crystal, symmetry, functional, bulk resistivity times mean free path along the axis where the product is largest [×10⁻¹⁶ Ω m²]
Zr4Ni3Rh, Pmm2, r2SCAN meta-GGA, 18.1